Calculated properties

According to the Bethe-Salpeter equation (on r2SCAN's bands, from HSE06's gap), NaBeN in P-6m2 (gap: HSE06) has an optical gap (first bright exciton, based on the HSE06 fundamental gap) of 1.99 eV.
At the the Bethe-Salpeter equation (on r2SCAN's bands, from HSE06's gap) level, tetragonal Cs₂GeBr₂F₄ in I4/mmm, no. 139 (gap: HSE06) shows an optical gap (first bright exciton, based on the HSE06 fundamental gap) of 4.20 eV.
According to the Bethe-Salpeter equation (on r2SCAN's bands, from HSE06's gap), LiNbWO6 in R3 (gap: HSE06) has an optical gap (first bright exciton, based on the HSE06 fundamental gap) of 3.89 eV.
At the the Bethe-Salpeter equation (on r2SCAN's bands, from HSE06's gap) level, β-tetraphosphorus pentasulfide (gap: HSE06) shows an optical gap (first bright exciton, based on the HSE06 fundamental gap) of 2.75 eV.
According to the Bethe-Salpeter equation (on r2SCAN's bands, from HSE06's gap), tetragonal RbCaSb in P4/nmm, no. 129 (gap: HSE06) has an optical gap (first bright exciton, based on the HSE06 fundamental gap) of 2.09 eV.